Calculations on a random alloy of HgSe0.238Te0.762 [P3221] with r2SCAN+rVV10 yield a mean Hg–Se NN distance of 2.56 angstrom and a mean Hg–Te NN distance of 2.71 angstrom. Calculations on the Ni3P2 (0 0 1) surface [C2/m] (outermost layer NiP, subsurface Ni) with r²SCAN yield a specific surface energy of 0.81 J m-2. With r2SCAN+rVV10 with HSE06 band edges, we obtain for N replacing Se in antimonselite (Sb2Se3) (4c site (0.24, 0.25, 0.23)) (remark: The perfect crystal gains by a distortion that a defect or a carrier set off in another calculation, so it is probably unstable at 0 K, and these numbers are for the undistorted form) a (+1/-1) charge transition level above the VBM of 0.45 eV and a (+1/-1) charge transition level below the CBM of 0.44 eV. With HSE06, we obtain for the F interstitial adjacent to the F interstitial in diamond cubic Si [Fd-3m] a net magnetic moment of the defect with charge +2 of 0 μ_B and a net magnetic moment of the defect with charge 0 of 0 μ_B. With r2SCAN+rVV10 with HSE06 band edges, we obtain for Co on Zr's site in ZrS2 [R-3m] (in the growth that favours it most) a formation energy E_f of the defect with charge +1 for a Fermi level at the top of the valence band of 1.91 eV, a formation energy E_f of the defect with charge 0 for a Fermi level at the top of the valence band of 2.18 eV, a formation energy E_f of the defect with charge -1 for a Fermi level at the top of the valence band of 2.72 eV and a formation energy E_f of the defect with charge -2 for a Fermi level at the top of the valence band of 4.13 eV. Calculations on the FeCoB (1 1 1) surface [Fmmm] (outermost layer Co, subsurface B) with r²SCAN yield an isotropic part of the surface stress tensor (positive for tension) of 2.5 N/m. With r2SCAN with HSE06 band edges, we obtain for Al on Sn's site in Ti3Sn7O20 [Cmmm] (site 2c at 0.5 0 0.5) (remark: further charges may be stable) a zero-phonon transition energy for electron capture by the q = 0 defect of 3.13 eV, a lattice reorganization energy λ (e⁻ capture, initial q = 0) of 1.17 eV, a mean energy of the phonons coupled to electron capture by a center of charge 0 of 58 meV, a lower bound on the Huang–Rhys factor S for electron capture in charge state 0 of 20.2, a classical activation energy for non-radiative electron capture by a centre of charge 0 of 0.82 eV and a PL peak position for radiative electron capture by the 0 charge state of 1.96 eV. Calculations on Pd2PtI6 [C2/m] with r2SCAN+rVV10 yield a calculated band-gap energy of 0.49 eV.